gas-phase dissociative electron attachment e⁻ + Y(NH2)(NMe2)2 → Y(NMe2)2 + NH2⁻
functional: B2GP-PLYP-D3(BJ)//ωB97X-D3(BJ)
remark: not checked against measurements
thermochemical threshold energy at 0 K: 3.47 eV

gas-phase dissociative ionization e⁻ + PdMe2(PMe3) → PdMe2 + PMe3⁺ + 2 e⁻
functional: ωB97M-V//ωB97X-D3(BJ)
remark: not checked against measurements
thermochemical threshold energy at 0 K: 9.07 eV

gas-phase dissociative electron attachment e⁻ + SeCl(OSiMe3) → Se(OSiMe3)⁻ + Cl
functional: r2SCAN-D4//ωB97X-D3(BJ)
remark: not checked against measurements
thermochemical threshold energy at 0 K: 0.74 eV

gas-phase dissociative ionization e⁻ + Hf(CF3)(NMe2)3 → Hf(CF3)(NMe2)2 + NMe2⁺ (rearranged) + 2 e⁻
functional: PBE0-D3(BJ)//ωB97X-D3(BJ)
remark: not checked against measurements
thermochemical threshold energy at 0 K: 10.09 eV

gas-phase dissociative ionization e⁻ + WCl5(NEt2) → WCl4(NEt2)⁺ + Cl + 2 e⁻
functional: B2GP-PLYP-D3(BJ)//ωB97X-D3(BJ)
remark: not checked against measurements
thermochemical threshold energy at 0 K: 9.83 eV

the gas-phase dissociative ionization e⁻ + YCl2(OtBu) → YCl2⁺ + OtBu + 2 e⁻
functional: ωB97M-V//ωB97X-D3(BJ)
remark: not checked against measurements
thermochemical threshold energy at 0 K: 11.75 eV

gas-phase dissociative electron attachment e⁻ + Zr(SiH3)(NMe2)3 → Zr(NMe2)3⁻ + SiH3
functional: ωB97M-V//ωB97X-D3(BJ)
remark: not checked against measurements
thermochemical threshold energy at 0 K: 2.84 eV

gas-phase dissociative ionization e⁻ + LaCl2(NHtBu) → LaCl2 + NHtBu⁺ (rearranged) + 2 e⁻
functional: B2GP-PLYP-D3(BJ)//ωB97X-D3(BJ)
remark: not checked against measurements
thermochemical threshold energy at 0 K: 8.93 eV

the gas-phase ion-pair formation e⁻ + InCl2(hfac) → InCl(hfac)⁺ + Cl⁻ + e⁻, hfac: hexafluoroacetylacetonato
functional: ωB97M-V//ωB97X-D3(BJ)
remark: not checked against measurements
thermochemical threshold energy at 0 K: 7.98 eV

gas-phase ion-pair formation e⁻ + ZnH(OSiMe3) → Zn(OSiMe3)⁺ (rearranged) + H⁻ + e⁻
functional: CCSD(T)//ωB97X-D3(BJ)
remark: not checked against measurements
thermochemical threshold energy at 0 K: 8.87 eV

gas-phase dissociative ionization e⁻ + AlH2(SMe) → AlH2 + SMe⁺ (rearranged) + 2 e⁻
functional: ωB97M-V//ωB97X-D3(BJ)
remark: not checked against measurements
thermochemical threshold energy at 0 K: 11.80 eV

gas-phase dissociative ionization e⁻ + CrO2H(NMe2) → CrO2H + NMe2⁺ (rearranged) + 2 e⁻
functional: ωB97M-V//ωB97X-D3(BJ)
remark: not checked against measurements; unsure, as CCSD(T) disagrees; the double hybrid and the other functionals disagree
thermochemical threshold energy at 0 K: 8.83 eV